First-principles data

compound, space group, theory, result
La5Ni2Cu, I4/mcm, r2SCAN meta-GGA, lanthanum 5d occupation number per atom 2.4; band center ε_5d − E_F of occupied La states -1.53 eV; lanthanum 4f occupation number per atom 0.2; band center ε_4f − E_F of occupied La states -1.28 eV; nickel 3d occupation number per atom 8.8; band center ε_3d − E_F of occupied Ni states -1.96 eV
Br8 Ce2 Rb1, "P-1, no. 2", r²SCAN+U, magnetic moment at the Ce site 0.58 μ_B
Ge4 Ir5 La2, "Fmmm, no. 69", r2SCAN meta-GGA, R(450 nm) 43 %; R(550 nm) 48 %; R(633 nm) 53 %; R(650 nm) 55 %
Cl4 Fr3 Na1, "Amm2, no. 38", r²SCAN+rVV10 shifted to the HSE06 gap, refractive index for 589 nm light polarised parallel to the a-axis 1.65; n_b(589 nm) 1.65; refractive index n in the crystallographic c direction at λ = 589 nm 1.66
LaSc3Al8, R3m, r2SCAN meta-GGA, imaginary part of the interband dielectric function at 0.5 eV 56; imaginary part of the interband dielectric function at 0.75 eV 36; imaginary part of the interband dielectric function at 1 eV 36; imaginary part of the interband dielectric function at 1.25 eV 35; imaginary part of the interband dielectric function at 1.5 eV 37; imaginary part of the interband dielectric function at 2 eV 31
Cu1 O8 Rh1 S2, "C2/m, no. 12", r2SCAN meta-GGA, EFG tensor eigenvalue V_zz for Cu 3.96 ×10²¹ V/m²; asymmetry parameter of the electric field gradient at Cu 0.49; Cu quadrupolar coupling magnitude 21.1 MHz; highest-frequency Cu NQR line 11.0 MHz; EFG tensor eigenvalue V_zz for Rh 4.00 ×10²¹ V/m²; asymmetry parameter of the electric field gradient at Rh 0.39
B2 Hf2 V1, "P4/mbm, no. 127", r2SCAN meta-GGA, cell volume per atom 13.2 A^3/atom
weissbergite (TlSbS2), P-1, r²SCAN+rVV10 shifted to the HSE06 gap, refractive index for 589 nm light polarised at an angle of 13° to the b-axis 3.34; refractive index nearly perpendicular to (100) at a wavelength of 589 nm 3.53; refractive index n in the crystallographic c direction at λ = 589 nm 4.13
Al1 Co1 Ru1 Ti1, "F-43m, no. 216", r2SCAN meta-GGA, hydrostatic pressure coefficient of the energy gap 2.3 meV/GPa; calculated bandgap volume deformation potential α_V -0.49 eV; calculated derivative of the smallest direct gap with respect to ln V -0.52 eV; bulk modulus 216 GPa
B6 Cr1 Zr2, "P6/mmm, no. 191", r2SCAN meta-GGA, calculated band gap E_g 0.00 eV
Au1 Cs3 O2, "P2₁/c, no. 14", r²SCAN+rVV10, E_f -1.18 eV atom⁻¹
LaY2Sb, Cmcm, r²SCAN+rVV10, E_f -0.74 eV atom⁻¹
Bi1 Sb1 Te3, "P2/m, no. 10", GW (G₀W₀@r²SCAN), calculated band gap E_g 0.66 eV
YCu3Pt4O12, Im-3, r²SCAN+U, "unsigned on-site spin magnetic moment (Cu, w/ SOC) 0.58 μ_B; net spin magnetic moment including spin–orbit interaction 2.26 μB per formula unit"
ThSe2Cl2, C2/m, HSE06 hybrid DFT, calculated E_g^dir 2.03 eV; calculated electronic band gap E_g with SOC included 1.88 eV; calculated lowest direct bandgap including spin-orbit interaction 2.00 eV
Cs2CaMgAs2, Ibam, r²SCAN+rVV10, m_h* (∥ a) 0.87 m_0; m_h* (∥ c) 3.2 m_0; effective mass of holes in the b direction 13 m_0